Simulation summary

triclinic Mn<sub>11</sub>ScGe<sub>11</sub>O<sub>33</sub>(BO<sub>3</sub>) (P1, #1) by r2SCANh => volume per atom 12 Å3/atom